Computed values

* palladium impurity at the CSL Σ3 (112)[1$\bar{1}$0] symmetric tilt boundary in face-centred cubic rhodium, substituting on the most open Rh site, one solute atom per 0.71 nm²: DFT-r2SCAN (remark: this method missed its lab check) segregation energy ΔE$_{seg}$ from a bulk Rh substitutional site (negative if bound) -0.19 eV